Simulation summary

trigonal Si6SnC5 (P31m) by GLLB-SC -> hole mass (harmonic mean over directions) 0.518 m_e
AlInO3 (R32) by GGA-PBE (remark: doubtful) -> hole mass (harmonic mean over directions) 1.772 m_e
trigonal Cd6Te5Se (P31m) by GGA-PBE -> hole mass (harmonic mean over directions) 0.157 m_e, shear modulus (Hill average) 13.16 GPa, Young's modulus (Hill average) 35.26 GPa, elastic constant C11 55.10 GPa, elastic constant C12 29.83 GPa
tetragonal HfZrGe2O8 (I-4m2) by MS2 -> hole mass (harmonic mean over directions) 2.414 m_e
rhombohedral GeBi2S2Te2 (R3m) by r2SCAN+rVV10 (remark: doubtful) -> hole mass (harmonic mean over directions) 0.706 m_e
monoclinic AlGa5As6 (Cm) by GGA-PBE -> hole mass (harmonic mean over directions) 0.067 m_e, shear modulus (Hill average) 39.80 GPa, Young's modulus (Hill average) 98.81 GPa, Poisson's ratio (Hill average) 0.241, Vickers hardness (empirical estimate) 6.009 GPa
inverse perovskite LiBaF3 by PW91 (remark: doubtful) -> hole mass (harmonic mean over directions) 1.887 m_e
monoclinic Zn2SnGeN4 (Pc) by r²SCAN -> hole mass (harmonic mean over directions) 0.428 m_e
hexagonal ZnF2 (P6_222) by GGA-PBEsol -> hole mass (harmonic mean over directions) 1.988 m_e
alpha-GeSe, sheet, 2-layer-thick film by SCAN (remark: doubtful) -> hole mass (harmonic mean over directions) 0.211 m_e
monoclinic HfTiS4 (Pc) by GGA-PBEsol (remark: doubtful: the gap is so narrow that the bands may be inverted) -> hole mass (harmonic mean over directions) 0.359 m_e
rhombohedral BiSbTe3 (R3m), sheet, 1 layer thick by LDA -> hole mass (harmonic mean over directions) 0.350 m_e
CuI (P4/nmm), sheet, 5 layers by LDA -> hole mass (harmonic mean over directions) 0.463 m_e
orthorhombic Be2ZnCdSe3Te (Pmm2) by PBE+D3(BJ) (remark: doubtful) -> hole mass (harmonic mean over directions) 0.533 m_e
trigonal MgCdZn2O4 (P3m1) by GGA-PBE -> hole mass (harmonic mean over directions) 0.500 m_e, shear modulus (Hill average) 35.28 GPa, Young's modulus (Hill average) 95.79 GPa, elastic constant C11 157.2 GPa, elastic constant C12 87.26 GPa
trigonal BaSr2Ti3O9 (P3m1) by GGA-PBE -> hole mass (harmonic mean over directions) 1.351 m_e, energy of mixing from BaTiO3 and SrTiO3 in the R3m structure 5.904 meV/atom
trigonal SnGe2SeTe2 (P3m1) by GGA-PBE -> hole mass (harmonic mean over directions) 0.086 m_e
SnO (Pmn21) by LDA -> hole mass (harmonic mean over directions) 0.792 m_e
orthorhombic BN (Fmm2) by LDA -> hole mass (harmonic mean over directions) 0.908 m_e
triclinic HfZrSn2O8 (P-1) by optB88-vdW -> hole mass (harmonic mean over directions) 1.754 m_e
trigonal Ga4TeSSe2 (P3m1) by PBE+D3 -> hole mass (harmonic mean over directions) 0.260 m_e, highest zone-centre vibration of the computed cell 305.1 cm⁻¹
monoclinic Y2Bi2Se3Te3 (Cm), sheet, 1 layer thick by PBE+D3(BJ) -> hole mass (harmonic mean over directions) 0.465 m_e
triclinic HfZrBr7Cl (P1) by optB88-vdW (remark: doubtful) -> hole mass (harmonic mean over directions) 1.414 m_e
monoclinic Mg8ZnCdO10 (C2/m) by GGA-PBEsol -> hole mass (harmonic mean over directions) 1.984 m_e, energy of mixing from Mg4ZnO5 and Mg4CdO5 in the Immm structure 1.830 meV/atom
orthorhombic WMoO6 (Pmn2_1) by r²SCAN -> hole mass (harmonic mean over directions) 1.786 m_e
monoclinic Al6Ga2P7N (Cm) by GGA-PBE -> hole mass (harmonic mean over directions) 0.498 m_e, energy of mixing from Al3GaN4 and Al3GaP4 in the P63mc structure 80.38 meV/atom
CdZn2O3 (R3) by mBJ -> hole mass (harmonic mean over directions) 0.960 m_e
orthorhombic Al8N2As4SbP (Fmm2) by TPSS -> hole mass (harmonic mean over directions) 0.295 m_e
monoclinic WMo2S3Se3 (Cm), sheet, 2-layer-thick film by PBE+D3(BJ) -> hole mass (harmonic mean over directions) 1.156 m_e
rhombohedral WS2, sheet, 2-layer-thick film by LDA (VWN) -> hole mass (harmonic mean over directions) 0.894 m_e
Ag2CdHgAs2S6 (P1) by GGA-PBEsol (remark: doubtful) -> hole mass (harmonic mean over directions) 0.869 m_e
triclinic LiAgMgC2O6 (P1) by GGA-PBEsol (remark: doubtful) -> hole mass (harmonic mean over directions) 3.534 m_e